First-principles data

At the GGA-PBE level, the (112̄0) face of trigonal hafnium tantalum niobium nitride HfTaNb₂N₄ (P3m1, No. 156) (slab thickness = 6.0 Å) shows an E_vac − E_F of 3.92 eV.

According to GGA-PBEsol, the (0001) face of hexagonal MoRu₃ intermetallic (P6₃/mmc, No. 194) (slab thickness = 6.5 Å) has an E_vac − E_F of 4.96 eV.